Relaxed structures from a DFT study of Si on In's site at the perfect screw dislocation in InP (F-43m)

They can include metastable forms and reference structures, such as a clean host or a free molecule. Learned potentials proposed many of the starting structures, and made any amorphous part.

The defect in the dipole's cell (In287P288Si, charge +1), relaxed in r2SCAN:
576
Lattice="22.1075 -20.4519 2.0873 21.4886 20.4519 -2.0897 0 0 16.707" pbc="T T T"
In 31.32 10.629 -1.022
P 14.398 9.722 -0.796
P 28.907 9.795 -0.813
In 14.392 7.165 -0.704
P 26.482 6.429 -0.609
P 21.648 9.806 -0.569
In 16.804 10.591 -0.636
In 24.054 10.679 -0.61
P 16.803 13.148 -0.603
In 26.462 14.103 -0.635
P 19.252 6.375 -0.544
In 21.655 7.251 -0.522
P 24.051 13.235 -0.538
In 19.207 14.024 -0.509
In 19.291 3.823 -0.385
P 19.186 16.578 -0.345
In 21.584 17.462 -0.323
In 42.37 0.418 0.028
P 21.493 20.008 -0.023
In 6.022 0.496 0.108
In 31.223 0.586 0.138
P 26.753 -3.794 0.409
In 14.7 -3.078 0.411
P 5.916 3.035 0.417
In 37.369 3.749 0.443
In 29.167 -2.936 0.511
P 34.942 2.834 0.609
P 12.349 -4.054 0.737
In 8.326 3.847 0.679
In 12.284 -6.572 0.818
P 8.329 6.415 0.784
P 31.631 -7.217 0.859
In 32.564 7.239 0.931
P 10.749 9.777 1.019
P 32.554 9.795 1.034
In 10.747 7.21 1.131
P 9.837 -7.265 1.182
In 34.026 -6.365 1.235
P 33.984 -3.766 1.337
In 30.098 3.977 1.29
P 30.125 6.501 1.266
In 13.171 10.589 1.25
In 27.702 10.676 1.314
P 13.236 2.889 1.378
P 15.617 6.338 1.42
P 27.702 13.242 1.408
P 11.153 -0.617 1.52
In 18.025 7.202 1.528
In 25.276 7.281 1.496
P 18.02 9.76 1.467
P 25.283 9.835 1.461
In 20.426 10.633 1.523
In 15.58 14.003 1.469
P 4.945 -3.79 1.646
In 36.427 -3.027 1.636
In 7.342 -2.879 1.565
P 27.744 3.007 1.621
In 15.633 3.778 1.582
P 22.876 6.404 1.569
P 20.418 13.189 1.578
In 22.823 14.064 1.57
P 20.519 2.968 1.728
In 22.923 3.849 1.713
P 22.791 16.616 1.747
P 36.239 -0.479 1.979
In 13.462 0.38 2.002
In 27.695 0.441 1.971
P 18.21 -0.464 2.109
P 25.328 -0.421 2.058
In 20.602 0.424 2.057
In 38.683 0.387 2.09
In 2.384 0.455 2.084
P 7.238 -0.358 2.173
P 20.797 -17.486 2.407
In 23.202 -16.6 2.414
P 23.099 -3.838 2.388
In 18.287 -3.013 2.384
In 25.499 -2.957 2.447
P 15.887 -3.892 2.525
P 38.618 2.927 2.496
In 4.715 3.876 2.522
P 23.178 -14.045 2.564
In 18.326 -13.263 2.606
In 25.587 -13.176 2.644
In 20.733 -9.826 2.613
P 20.725 -7.268 2.557
In 23.131 -6.393 2.567
P 15.911 -14.139 2.713
P 18.322 -10.703 2.666
P 25.587 -10.614 2.67
P 28.002 -7.178 2.72
In 15.896 -6.446 2.666
P 30.463 -3.757 2.708
In 11.039 -3.023 2.696
In 27.995 -9.74 2.813
P 9.556 3.122 2.839
In 33.782 3.781 2.839
In 13.49 -9.852 2.89
P 13.491 -7.3 2.923
In 30.425 -6.335 2.906
P 33.787 6.347 2.96
In 9.487 0.586 3.089
In 31.272 0.62 3.131
In 31.333 10.675 3.16
P 35.282 -7.303 3.3
In 8.628 -6.338 3.315
P 11.985 6.346 3.271
P 31.338 3.149 3.361
In 11.993 3.774 3.392
In 28.902 7.299 3.399
P 14.382 9.763 3.385
P 28.912 9.852 3.394
P 8.665 -3.765 3.514
In 32.832 -3.015 3.534
In 14.395 7.198 3.476
In 16.798 10.606 3.54
In 26.465 14.088 3.529
P 19.246 6.356 3.633
P 26.5 6.436 3.572
P 21.65 9.793 3.606
In 24.057 10.667 3.565
P 16.789 13.166 3.571
P 24.053 13.222 3.634
P 37.676 -3.891 3.696
P 16.864 2.92 3.716
In 26.52 3.883 3.699
In 21.65 7.236 3.652
In 19.198 14.034 3.67
In 3.705 -2.953 3.78
In 40.077 -3.015 3.838
P 24.126 3.003 3.826
In 19.274 3.8 3.791
P 19.166 16.59 3.835
In 21.569 17.472 3.859
P 29.038 -0.359 4.036
P 39.99 -0.465 4.112
In 16.9 0.383 4.133
In 24.188 0.457 4.142
P 14.461 -0.486 4.248
P 3.535 -0.418 4.164
P 21.813 -0.442 4.159
In 35.247 0.385 4.231
In 42.385 0.421 4.164
In 5.908 0.455 4.248
P 21.46 20.018 4.164
P 24.419 -17.452 4.483
In 19.551 -16.651 4.513
P 19.5 -3.873 4.481
In 21.897 -2.989 4.459
In 19.522 -6.426 4.644
P 26.74 -3.785 4.581
In 14.637 -3.031 4.586
P 5.942 3.017 4.595
P 19.546 -14.093 4.678
P 26.799 -14.021 4.738
In 21.957 -13.214 4.659
P 21.952 -10.655 4.704
In 24.363 -9.781 4.745
P 17.118 -7.301 4.738
P 24.358 -7.22 4.674
In 29.138 -2.885 4.659
P 32.93 -0.597 4.713
In 37.418 3.78 4.652
In 14.716 -13.275 4.839
In 17.123 -9.855 4.771
In 26.768 -6.346 4.775
In 29.208 -13.171 4.925
P 14.717 -10.724 4.931
P 29.207 -10.614 4.918
P 12.196 -3.776 4.887
P 35.015 2.895 4.858
In 8.326 3.963 4.9
P 31.634 -7.249 5.038
In 12.233 -6.367 4.989
P 8.315 6.496 4.973
In 32.55 7.225 5.092
In 31.628 -9.81 5.153
P 10.751 9.791 5.199
P 32.551 9.785 5.202
In 10.754 7.227 5.306
P 9.835 -7.213 5.367
In 34.08 -6.561 5.403
P 34.141 -4.039 5.49
P 30.132 6.43 5.45
In 13.171 10.596 5.467
In 27.682 10.704 5.503
P 13.223 2.829 5.591
In 30.126 3.871 5.56
P 15.612 6.316 5.591
P 18.02 9.755 5.636
P 25.276 9.831 5.642
P 27.681 13.255 5.598
In 7.368 -2.925 5.715
P 22.873 6.405 5.747
In 18.021 7.193 5.703
In 25.276 7.275 5.667
In 20.429 10.63 5.694
P 20.425 13.189 5.746
In 15.58 13.991 5.665
In 22.833 14.067 5.74
P 4.956 -3.809 5.812
In 36.495 -3.074 5.812
P 27.727 3.035 5.798
In 15.625 3.75 5.77
P 20.503 2.965 5.907
In 22.899 3.852 5.896
P 22.807 16.623 5.912
In 9.463 0.55 6.041
In 27.832 0.496 6.112
P 18.196 -0.479 6.206
P 36.558 -0.532 6.183
P 25.432 -0.397 6.237
In 20.577 0.417 6.194
P 7.123 -0.419 6.299
In 38.893 0.402 6.272
In 2.369 0.452 6.297
In 13.36 0.346 6.436
In 18.269 -3.023 6.542
P 20.787 -17.487 6.574
In 23.193 -16.608 6.583
P 23.117 -3.827 6.577
In 25.518 -2.937 6.632
P 23.178 -14.052 6.738
P 20.734 -7.259 6.742
In 23.142 -6.384 6.748
P 15.873 -3.908 6.657
P 38.668 2.927 6.687
In 4.711 3.874 6.672
In 18.337 -13.246 6.786
In 25.587 -13.179 6.822
P 25.58 -10.621 6.846
In 20.742 -9.817 6.795
In 15.892 -6.461 6.824
P 30.408 -3.797 6.845
P 15.927 -14.114 6.905
P 18.332 -10.689 6.853
P 27.986 -7.206 6.891
In 13.484 -9.859 7.022
In 27.993 -9.766 6.985
P 13.479 -7.304 7.018
P 32.921 -0.593 6.982
P 9.545 2.986 6.968
In 30.401 -6.359 7.068
In 11.045 -3.127 7.13
In 33.741 3.793 7.054
P 33.771 6.356 7.137
In 31.323 10.649 7.332
In 32.831 -3.118 7.448
P 11.97 6.34 7.442
In 8.608 -6.35 7.511
In 11.944 3.774 7.543
In 28.889 7.302 7.537
P 35.274 -7.298 7.558
P 11.154 -0.612 7.612
In 14.393 7.165 7.649
P 14.399 9.722 7.558
P 28.9 9.848 7.564
P 8.616 -3.793 7.731
P 31.333 3.038 7.666
P 26.494 6.428 7.748
In 16.806 10.59 7.716
In 24.06 10.679 7.742
P 16.805 13.147 7.75
In 26.467 14.098 7.724
P 19.257 6.375 7.812
In 21.661 7.247 7.833
P 21.653 9.803 7.786
P 24.053 13.235 7.816
In 19.209 14.022 7.844
P 37.669 -3.907 7.919
In 3.724 -2.945 7.948
P 16.9 2.935 7.904
In 26.508 3.874 7.887
In 40.066 -3.023 8.035
P 24.112 3.001 8.003
In 19.299 3.823 7.978
P 19.187 16.576 8.008
In 21.586 17.461 8.03
In 35.14 0.347 8.144
P 3.622 -0.404 8.339
P 21.773 -0.436 8.321
P 28.935 -0.415 8.277
In 17.106 0.406 8.309
In 24.164 0.451 8.274
P 21.496 20.007 8.331
P 14.775 -0.532 8.402
P 39.99 -0.479 8.372
In 42.375 0.418 8.381
In 6.023 0.495 8.461
In 21.877 -2.983 8.628
In 31.246 0.608 8.575
P 24.412 -17.45 8.658
In 19.581 -16.634 8.699
P 19.477 -3.865 8.653
In 21.967 -13.21 8.834
In 19.508 -6.421 8.82
P 26.753 -3.801 8.762
In 14.703 -3.073 8.766
P 5.916 3.035 8.769
In 37.39 3.744 8.818
P 19.559 -14.083 8.855
P 26.803 -14.019 8.916
P 21.958 -10.654 8.882
In 17.109 -9.848 8.949
In 24.367 -9.783 8.925
P 17.1 -7.29 8.917
P 24.36 -7.225 8.854
In 29.164 -2.928 8.86
In 14.702 -13.253 9.017
In 26.77 -6.358 8.952
P 34.973 2.826 9.022
In 8.326 3.847 9.031
In 29.206 -13.148 9.135
P 14.691 -10.692 9.106
P 29.212 -10.591 9.108
P 12.351 -4.046 9.092
P 8.329 6.415 9.136
P 31.63 -7.216 9.211
In 12.289 -6.562 9.173
In 31.639 -9.787 9.334
In 32.555 7.242 9.264
P 10.749 9.778 9.372
P 32.553 9.795 9.384
P 9.841 -7.248 9.539
In 10.746 7.211 9.484
In 34.025 -6.368 9.587
P 30.118 6.507 9.618
In 13.171 10.59 9.603
P 33.987 -3.77 9.687
P 13.236 2.89 9.733
In 27.702 10.679 9.697
In 30.09 3.987 9.751
P 15.618 6.338 9.774
In 25.28 7.288 9.836
P 18.02 9.76 9.821
P 25.282 9.841 9.821
P 27.703 13.244 9.778
In 15.581 14 9.822
In 7.343 -2.879 9.921
P 11.153 -0.615 9.875
In 15.633 3.779 9.937
P 22.882 6.405 9.929
In 18.026 7.203 9.882
In 20.427 10.633 9.873
P 20.418 13.189 9.931
In 22.824 14.063 9.923
P 4.947 -3.793 10.002
In 36.43 -3.035 9.988
P 27.735 3.002 9.965
P 20.526 2.97 10.1
In 22.931 3.85 10.097
P 22.791 16.616 10.101
P 36.252 -0.487 10.324
In 27.689 0.437 10.313
P 25.322 -0.423 10.408
In 13.462 0.381 10.357
In 20.602 0.424 10.414
In 38.693 0.383 10.443
In 2.386 0.453 10.438
P 18.21 -0.464 10.466
P 7.238 -0.358 10.527
P 23.097 -3.839 10.742
In 18.287 -3.014 10.739
P 20.803 -17.486 10.759
In 23.207 -16.6 10.767
In 25.497 -2.959 10.795
P 23.18 -14.045 10.919
P 20.724 -7.269 10.912
In 23.13 -6.394 10.92
P 15.888 -3.893 10.88
P 38.645 2.921 10.859
In 4.717 3.875 10.876
In 18.328 -13.263 10.96
In 25.589 -13.176 10.998
P 18.323 -10.703 11.023
P 25.587 -10.615 11.025
In 20.733 -9.827 10.968
In 15.897 -6.447 11.019
P 15.913 -14.142 11.064
P 28.002 -7.178 11.076
P 30.46 -3.757 11.06
In 11.039 -3.022 11.052
In 13.491 -9.854 11.238
In 27.996 -9.74 11.168
P 9.554 3.124 11.192
In 33.747 3.793 11.242
P 13.492 -7.302 11.276
In 30.424 -6.335 11.258
P 33.771 6.343 11.302
In 9.486 0.588 11.443
In 31.331 10.661 11.512
In 31.234 0.644 11.56
P 11.984 6.347 11.624
P 35.281 -7.302 11.655
In 8.629 -6.336 11.674
In 11.99 3.774 11.745
P 14.381 9.764 11.738
In 14.393 7.199 11.829
In 28.906 7.249 11.754
P 28.921 9.81 11.773
P 8.665 -3.763 11.872
In 32.828 -3.016 11.876
P 26.493 6.448 11.928
In 16.797 10.606 11.893
In 24.051 10.67 11.919
P 16.788 13.166 11.926
In 26.461 14.092 11.89
P 31.204 3.197 11.97
In 26.582 3.905 12.048
P 19.244 6.357 11.987
In 21.647 7.24 12.004
P 21.645 9.796 11.961
P 24.051 13.225 11.99
In 19.197 14.033 12.023
P 37.678 -3.895 12.05
In 3.705 -2.954 12.135
P 16.862 2.919 12.073
In 40.078 -3.019 12.191
P 24.183 3.014 12.205
In 19.271 3.8 12.151
P 19.165 16.59 12.191
In 21.568 17.472 12.214
P 29.012 -0.381 12.39
P 39.994 -0.469 12.467
P 3.535 -0.419 12.519
P 21.822 -0.436 12.515
In 16.899 0.381 12.489
In 42.388 0.419 12.518
In 24.197 0.464 12.494
P 21.459 20.018 12.52
P 14.46 -0.49 12.603
In 35.254 0.364 12.569
In 5.908 0.454 12.603
P 24.423 -17.453 12.837
P 19.504 -3.872 12.836
In 21.902 -2.984 12.814
In 19.57 -16.65 12.87
P 26.735 -3.785 12.934
In 14.635 -3.036 12.941
P 5.942 3.017 12.95
P 19.55 -14.093 13.032
In 21.96 -13.213 13.013
P 24.357 -7.219 13.028
In 19.521 -6.426 12.999
In 29.135 -2.902 13.017
In 37.429 3.78 12.995
P 26.801 -14.021 13.092
P 21.953 -10.653 13.058
In 17.118 -9.86 13.125
In 24.364 -9.78 13.1
P 17.116 -7.305 13.092
In 26.765 -6.347 13.131
P 32.932 -0.596 13.055
In 14.717 -13.286 13.188
P 12.195 -3.784 13.242
P 35.024 2.877 13.2
In 29.209 -13.171 13.279
P 14.708 -10.736 13.283
P 29.208 -10.614 13.272
In 12.231 -6.376 13.343
In 8.326 3.963 13.254
P 8.315 6.496 13.328
P 31.635 -7.248 13.391
In 32.538 7.153 13.45
In 31.629 -9.809 13.506
P 32.52 9.723 13.553
P 10.751 9.791 13.552
P 9.833 -7.227 13.723
In 10.754 7.227 13.66
In 34.079 -6.555 13.756
P 34.136 -4.031 13.841
P 30.118 6.192 13.816
In 13.17 10.598 13.82
P 13.217 2.826 13.944
Si 30.122 3.883 13.915
P 15.609 6.315 13.943
In 27.68 10.693 13.858
In 25.264 7.282 14.019
P 18.017 9.756 13.989
P 25.271 9.834 13.997
In 20.424 10.632 14.048
P 27.68 13.245 13.952
In 15.58 13.992 14.019
In 7.366 -2.926 14.071
P 27.954 3.13 14.128
In 15.618 3.749 14.122
P 22.867 6.407 14.1
In 18.017 7.195 14.056
P 20.422 13.191 14.1
In 22.829 14.069 14.095
P 4.954 -3.807 14.17
In 36.496 -3.077 14.165
In 22.91 3.855 14.25
P 20.513 2.966 14.261
P 22.805 16.624 14.266
In 9.462 0.549 14.395
P 36.557 -0.534 14.534
In 20.58 0.418 14.549
In 27.88 0.53 14.455
P 18.199 -0.482 14.56
P 25.465 -0.346 14.588
In 38.893 0.399 14.624
P 7.122 -0.419 14.654
In 2.368 0.453 14.651
In 13.358 0.343 14.789
P 20.796 -17.489 14.932
In 23.2 -16.608 14.938
P 23.136 -3.806 14.93
In 18.266 -3.028 14.896
P 15.87 -3.918 15.011
In 25.539 -2.903 14.984
P 38.667 2.926 15.035
In 4.711 3.874 15.027
P 23.18 -14.052 15.092
In 18.339 -13.245 15.139
In 20.743 -9.811 15.148
P 20.74 -7.251 15.096
In 23.149 -6.369 15.102
In 25.588 -13.178 15.175
P 18.332 -10.687 15.207
P 25.581 -10.62 15.2
P 27.987 -7.205 15.245
In 15.881 -6.475 15.177
P 30.41 -3.799 15.201
P 15.926 -14.116 15.257
In 27.994 -9.766 15.339
P 32.931 -0.586 15.31
P 9.543 2.985 15.322
In 33.716 3.796 15.334
In 13.461 -9.893 15.376
P 13.466 -7.332 15.371
In 30.403 -6.362 15.423
In 11.043 -3.132 15.483
P 33.776 6.352 15.499
In 32.83 -3.113 15.804
P 31.231 3.091 15.754
P 11.97 6.339 15.796
P 35.273 -7.294 15.911
In 8.607 -6.357 15.864
In 11.942 3.773 15.897
In 28.89 7.24 15.896
P 11.153 -0.616 15.964
P 8.615 -3.8 16.085
In 26.563 3.887 16.245
P 37.666 -3.904 16.275
In 3.72 -2.94 16.302
P 16.894 2.933 16.253
P 24.157 3.007 16.335
In 40.064 -3.022 16.389
In 35.141 0.346 16.496
P 28.908 -0.42 16.621
In 24.175 0.459 16.63
P 39.984 -0.478 16.728
P 3.621 -0.401 16.694
P 21.783 -0.429 16.674
In 17.104 0.405 16.661
P 14.773 -0.536 16.753
P 24.413 -17.45 17.015
P 19.482 -3.862 17.006
In 21.883 -2.978 16.982
In 19.581 -16.634 17.051
P 19.558 -14.082 17.208
In 21.967 -13.209 17.187
P 21.958 -10.652 17.234
P 24.362 -7.222 17.206
In 19.509 -6.418 17.172
P 26.803 -14.019 17.27
In 17.106 -9.847 17.302
In 24.368 -9.781 17.277
P 17.099 -7.289 17.27
In 26.77 -6.354 17.304
In 14.705 -13.251 17.371
In 29.206 -13.148 17.489
P 14.687 -10.692 17.461
P 29.213 -10.592 17.461
In 31.64 -9.788 17.689
